| formula | space group | case | method | remark | result |
|---|---|---|---|---|---|
| CsCl-type RuSi | Pm-3m | - | r²SCAN | - | density of states within about 0.2 eV of the Fermi energy 0.110 states/eV per atom |
| FeCoPd2 | F-43m | on the lattice of FeCoNi2 | GGA-PBEsol | - | density of states within about 0.2 eV of the Fermi energy 0.916 states/eV per atom; Fermi velocity averaged over the Fermi surface 2.857 10⁵ m/s; degree of spin polarisation around E_F -40.02 %; largest atomic spin magnetic moment 2.735 μB |
| Au5Ag | P2/m | -1.2% biaxial strain in the (001) plane | GGA-PBE | - | density of states within about 0.2 eV of the Fermi energy 0.282 states/eV per atom; average in-plane stress (tensile positive) -1.724 GPa |
| GaLi | Fd-3m | - | r²SCAN | doubtful | density of states within about 0.2 eV of the Fermi energy 0.094 states/eV per atom |
| B2 FeTi | - | external pressure of 4 GPa | GGA-PBE | doubtful | density of states within about 0.2 eV of the Fermi energy 0.276 states/eV per atom |
| HfNiSi2 | P4/mmm | - | GGA-PBEsol | - | density of states within about 0.2 eV of the Fermi energy 0.458 states/eV per atom; Fermi velocity averaged over the Fermi surface 5.106 10⁵ m/s |
| In2PSb | R3m | on the lattice of In2AsSb | DFT-LDA | - | density of states within about 0.2 eV of the Fermi energy 0.059 states/eV per atom |
| In2NSb | R3m | in the In2NAs lattice | DFT-LDA | - | density of states within about 0.2 eV of the Fermi energy 0.311 states/eV per atom; Fermi velocity averaged over the Fermi surface 4.586 10⁵ m/s |
| Ta2NbC3 | Immm | - | WC | - | density of states within about 0.2 eV of the Fermi energy 0.323 states/eV per atom |
| CdPbZn | P-6m2 | external pressure of 8 GPa | DFT-LDA | - | density of states within about 0.2 eV of the Fermi energy 0.363 states/eV per atom |
| Ni3PtSi4 | Pm | - | GGA-PBE | - | density of states within about 0.2 eV of the Fermi energy 0.307 states/eV per atom |
| S4SnV | Cmmm | external pressure of 6 GPa | GGA-PBEsol | - | density of states within about 0.2 eV of the Fermi energy 0.343 states/eV per atom; degree of spin polarisation around E_F 57.81 %; largest atomic spin magnetic moment 1.048 μB |